Simulation summary

HISS predicts that cadmium at the hafnium position (Cd(Hf)) in m-HfO2 (net spin moment: 2 μB for charge +2, 1 μB for charge +1) (remark: the same atoms are lower as another defect; the host itself traps this carrier about as well; this method missed its lab check) has a (+/2+) thermodynamic transition level above the valence band edge of 0.79 eV and a (+/2+) thermodynamic transition level below the conduction band edge of 5.79 eV. HSE06 predicts that germanium at the tungsten position (Ge(W)) in 2H-WSe2 (P63/mmc, #194) (remark: a lower state may be missing; a charge may not be stable) has a (0/+) thermodynamic transition level above the valence band edge of 0.16 eV, a (0/+) thermodynamic transition level below the conduction band edge of 1.35 eV, a (-/0) thermodynamic transition level above the valence band edge of 0.39 eV and a (-/0) thermodynamic transition level below the conduction band edge of 1.12 eV. G₀W₀@r²SCAN + r²SCAN relaxation energies gives gold at the carbon position (Au(C)) in 3C-SiC (remark: spin-orbit coupling matters here, and is left out; less sure for a partly filled d or f shell; an unsure finite-size correction; not converged with the cell's size; not checked against measurements) a (2+/3+) thermodynamic transition level above the valence band edge of 1.29 eV. DD-RSH-CAM gives Si on As's site in monoclinic As2Se3 (P21/c) (on the 4e site with 3 Se neighbours at a mean 2.42 Å) (remark: this method missed its lab check) a (-/+) thermodynamic transition level above the valence band edge of 1.32 eV and a (-/+) thermodynamic transition level below the conduction band edge of 0.87 eV.